Calculations on Ba3CdZnSc2As2O5 [I-4m2] with DFT (r2SCAN) yield an atomic volume of 18 A^3/atom.
With DFT (r2SCAN), we obtain for Sr2ZnI6 [Pc] an atomic volume of 41 A^3/atom.
Calculations on Ir2Sb3O4 [P21/c] (NSP calculation) with r2SCAN+rVV10 yield an atomic volume of 15 A^3/atom.
With DFT (r2SCAN), we obtain for Ta3Mo3C [P21/m] an atomic volume of 15 A^3/atom.
With DFT (r2SCAN), we obtain for MoRe3C2 [P-6m2] an atomic volume of 12 A^3/atom.
Calculations on inverse spinel CuFe2O4 [Imma] with r2SCAN+U yield an atomic volume of 11 A^3/atom.
With r2SCAN+rVV10, we obtain for In3NbS6 [P21/m] an atomic volume of 22 A^3/atom.
Calculations on InTa2N2 [P-3] with DFT (r2SCAN) yield an atomic volume of 14 A^3/atom.